First-principles data

With GGA-PBEsol, we obtain for cristobalite-type BPO₄ (I-4, #82) (remark: doubtful: two programs disagree under PBEsol) a CTE ∥ c at 300 K of -2.653 ppm/°C. Measurements on BPO4 (I-4) find a linear thermal expansion coefficient of 2.1 10⁻⁶/K (low-cristobalite type, along c, 298 to 1173 K, powder XRD).
With GGA-PBEsol, we obtain for Te (P3₁21, #152) (at 1.5 gigapascals) (remark: doubtful: two programs disagree under PBEsol) a CTE ∥ c at 300 K of 4.675 ppm/°C. In the lab, Te (A8, P3121) at ambient pressure shows a linear thermal expansion coefficient of -1.6 10⁻⁶/K (along c).